First-principles data

We ran HSE06 on oxygen vacancy near the a-SiO2/a-InGaZnO4 interface (interface 2, depth 1.5 Å into a-SiO2, 2 silicon neighbors) (remark: one site in one model; this method missed its lab check) and found that its isotropic Si-29 hyperfine coupling of the atom with the most spin (charge state +1) is -988.6 MHz. We ran HSE06 on a regular Si-Si bond with added O near the SiO2/Si(001) interface (model 3) (depth in Si = 1.6 Å, relative to interface 1) (remark: one site in one model; this method missed its lab check) and found that its isotropic Si-29 hyperfine coupling of the atom with the most spin (charge state +1) is -263.7 MHz. We ran HSE06 on near-interface N vacancy in Si4O5N2/Si(001) (interface 1, depth 2.1 Å into a-Si4O5N2, 3 silicon neighbors) (remark: one site in one model; the defect moves or rebonds away from this site; this method missed its lab check) and found that its isotropic Si-29 hyperfine coupling of the atom with the most spin (charge state 0) is -440.8 MHz. We ran HSE06 on the SiO2/4H-SiC(11-20) interface with one nearby C atom replaced by Si (0.3 Å into the 4H-SiC from interface 2, at a site bonded to 1 O + 3 Si) (remark: one site in one model; its depth differs with its charge; this method missed its lab check) and found that its isotropic Si-29 hyperfine coupling of the atom with the most spin (charge state -1) is -441.9 MHz.